DFT results

TaH (Cccm), element: H / PET-MAD, harmonic (on a structure that the potential relaxed and DFT didn't) / lowest zone-center optical phonon frequency (MLIP, imaginary shown as negative) 108 1/cm / highest Γ-point phonon frequency without LO-TO splitting (machine-learning potential) 1627 1/cm / minimum phonon frequency over cell-doubling q-points with a machine-learned interatomic potential (negative values denote imaginary frequencies) 71 1/cm / most negative phonon frequency (MLIP, 0 if no imaginary modes) 0 1/cm / phonon ω_max (MLIP) 1661 1/cm / first moment of the normalised phonon DOS from a machine-learned potential 745 1/cm
YB3C3 (Cmme) / DFT (r2SCAN) / mass density 3.53 g/cc / decomposition energy (negative if stable) 112 meV/atom / atomisation energy per atom 6.82 eV per atom / total density of states (TDOS) at E_F 0.02 per eV per atom
In2Cd3Te6 (R3) / DFT (r2SCAN) / conduction-band density of states effective mass 0.156 m_e / effective electron mass m_n* in the direction of lowest mass 0.168 m_e / maximum directional electron effective mass 0.17 m_e / interband spacing to the next-higher band at the electron band edge 0.89 eV / hole density-of-states effective mass 2.593 m_e / hole effective mass in the lightest direction 0.722 m_e
Li2B4O7 (I41cd) / r2SCAN+rVV10 / mass density 2.48 g/cc / decomposition energy (negative if stable) 0 meV/atom / atomisation energy per atom 6.34 eV per atom; vs measured: density = 2.42 g/cm³
Rh8Mg5As3 (Pm-3m) / DFT (r2SCAN) / E_f -0.51 eV per atom
rhombohedral perovskite RbGeI3 / r2SCAN+rVV10 / maximum thickness-extensional electromechanical coupling k_t² 29.3 % / maximum longitudinal piezoelectric coefficient d_33 84.6 pC/N / maximum longitudinal piezoelectric stress coefficient 1.22 C m⁻² / g_33,max 266.3 mV m/N / d_h 66.5 pC/N / maximum shear piezoelectric coefficient 79.3 pC/N
ZrTiO4 (Pc) / DFT (r2SCAN) / mass density 5.21 g/cc / decomposition energy (negative if stable) 9 meV/atom / atomisation energy per atom 7.15 eV per atom; vs measured: ZrTiO4 (orthorhombic, Pbcn): density = 5.06 g/cm³
PdCa2SiC6 (P-6m2) / r2SCAN, from the optical spectrum / free-carrier plasma energy 4.12 eV
CrNi2O3 (Immm) / r2SCAN+U / total magnetic moment per atom 0.00 μB per atom
Hg2BaRb2F4 (C2/m) / r2SCAN+rVV10 / volume 25.6 Å³/atom
Ba8HfSn7O24 (R-3m) / DFT (r2SCAN) / electron effective mass 0.28 m_e
NdOBr (P4/nmm) / r2SCAN+D4 / mass density 6.35 g/cc / decomposition energy (negative if stable) -144 meV/atom
Cu2LiNaO4 (P-1) / hybrid DFT (HSE06) / calculated direct band gap 2.78 eV
Tc2ReTi (I4/mmm) / DFT (r2SCAN) / volume 14.6 Å³/atom
Pd3Yb2Ge5 (Ibam) / PBEsol, at 300 K with vibrations / V(300 K) from PBEsol including phonons 18.38 Å³/atom
Ag2TeBr6 (R-3) / r2SCAN+D4, averaged at 300 K / mean hole effective mass m_h* 3.11 m_e
In2ZnCsSb3 (P42/mmc) / r2SCAN+rVV10 / E_f -0.32 eV per atom
Sb2As2S5I2 (C2) / hybrid DFT (HSE06) / calculated band gap 2.21 eV
Ba7B16O31 (C2) / DFT (r2SCAN) / E_f -2.84 eV per atom
ZnScH (P4/mmm) / DFT (r2SCAN) / mass density 4.91 g/cc / decomposition energy (negative if stable) 255 meV/atom / atomisation energy per atom 2.93 eV per atom / total density of states (TDOS) at E_F 0.24 per eV per atom
HgPdBa2 (Amm2) / PBEsol with the coupling to phonons / linear specific heat coefficient 11.17 mJ/(mol K²)
GaSeCl (Pnnm) / r2SCAN+D4, averaged at 300 K / mean hole effective mass m_h* 2.47 m_e
MoP2H (R-3m) / r2SCAN+rVV10 / volume 14.6 Å³/atom
Mg2NbN3 (Cc) / at 0 K, r2SCAN+rVV10 / maximum clamped Pockels coefficient r^S 20.02 pm/V / maximum clamped electro-optic figure of merit n³r 438.2 pm/V / maximum ratio of clamped n³r to the dielectric constant in the field direction 15.15 pm/V
RuLa3 (Pnma) / DFT (r2SCAN) / volume 31.1 Å³/atom
Pb7Ca2F18 (P42/mnm) / DFT (r2SCAN) / mass density 7.02 g/cc / decomposition energy (negative if stable) 12 meV/atom / atomisation energy per atom 4.39 eV per atom
orthorhombic SrSnO3 (Pnma) / DFT (r2SCAN) / E_f -2.48 eV per atom
Nb2CN (R-3m) / linear response in PBEsol / electron-phonon interaction constant λ 0.73
Ba2SrTeO6 (C2/m) / DFT (r2SCAN) / volume 15.9 Å³/atom
Li5Al6H4 (P-3m1) / r2SCAN+rVV10 / total magnetic moment per atom 0.00 μB per atom
Ta2HfTe2 (I4mm) / r2SCAN+rVV10 / total magnetic moment per atom 0.00 μB per atom
ScAgS2 (R-3m) / hybrid DFT (HSE06) / volume 19.6 Å³/atom